Simulation summary

When wurtzite-phase GaN in which phosphorus occupies 4.17% of the anion positions (Ga<sub>48</sub>P<sub>2</sub>N<sub>46</sub> supercell, zero stress, monodomain) is calculated with HSE06 (remark: the same calculation in r2SCAN+rVV10 missed its lab check), the piezoelectric constant d33 is 2.5 pm/V, the piezoelectric constant d31 is -1.3 pm/V, the piezoelectric constant d15 is -2.8 pm/V and the piezoelectric constant d33,f of a clamped film (along c) is 1.90 pm/V.